DFT results

RuAl2 (Fddd), +1.2% uniaxial strain along [010]
functional: HSE06 hybrid DFT
longest Ru bond length in the first coordination shell: 2.719 angstrom
mean strain normal to the load axis: -0.195 %

Ru2CuAl6 (C2/c), -1% uniaxial strain along [010]
functional: r2SCAN meta-GGA
longest Ru bond length in the first coordination shell: 2.521 angstrom
mean strain normal to the load axis: 0.377 %

orthorhombic Ru<sub>6</sub>Ti<sub>5</sub> (Immm)
functional: r2SCAN meta-GGA
longest Ru bond length in the first coordination shell: 3.055 angstrom

orthorhombic PtRu<sub>7</sub> (Fmm2), -1% uniaxial strain parallel to [010]
functional: r2SCAN meta-GGA
longest Ru bond length in the first coordination shell: 2.743 angstrom
mean strain normal to the load axis: 0.242 %

orthorhombic Ni<sub>3</sub>CoRu<sub>4</sub> (Imm2)
functional: DFT (PBEsol)
longest Ru bond length in the first coordination shell: 2.616 angstrom

monoclinic CoRu<sub>8</sub>Nb<sub>2</sub>Ta (Cm), biaxially strained by -1.5% in the (001) plane
functional: r2SCAN meta-GGA
longest Ru bond length in the first coordination shell: 2.788 angstrom
(001) out-of-plane strain: 1.036 %

orthorhombic NiPt<sub>4</sub>RuSi<sub>4</sub> (Amm2), +0.5% uniaxial strain parallel to [100]
functional: r2SCAN meta-GGA
longest Ru bond length in the first coordination shell: 2.772 angstrom
mean strain normal to the load axis: -0.220 %

Sc8Ru6CoRh (Cmmm), +3% uniaxial strain along [010]
functional: r2SCAN meta-GGA
longest Ru bond length in the first coordination shell: 2.785 angstrom
mean strain normal to the load axis: -0.745 %